According to PBE0-D3(BJ)//ωB97X-D3(BJ), gaseous Sb(NH2) (name: amidoantimony) (remark: not checked against measurements; a ground state's spin is unsure) has a first vertical ionization energy of 7.59 eV, an AIE of 7.37 eV, a VEA of 0.85 eV and an adiabatic electron affinity (AEA) of 0.92 eV. At the ωB97M-V without VV10//ωB97X-D3(BJ) level, gaseous Al(acac)3 (name: tris(acetylacetonato)aluminium) (remark: not checked against measurements) shows an isotropic static electronic polarizability of 34.0 Å^3. According to DFT (LDA), rutile TiO$_2$ with 1 Gd_Ti and 1 H_i per 8-f.u. cell (lowest arrangement found, stress-free, space group P1, the ideal rutile cell's axes a ≤ b) (remark: not checked against measurements) has a cell parameter a of 4.572 Å, a b-axis length of 4.716 Å, a lattice parameter c of 3.003 Å, a formula unit volume V$_{fu}$ of 32.33 Å^3 and a largest deviation of α, β or γ from 90° of 2.9 °. According to r²SCAN+rVV10, the previously bare (111) facet of bixbyite-phase In$_2$O$_3$ on which O atoms at an areal density of 10.1 nm⁻² have each been replaced with 2 F (1.78 nm² cell) (remark: a rebuilt layer, which a real surface needn't reach) has a shift of the vacuum level from the unmodified surface, relative to the potential deep in the slab of 1.30 eV.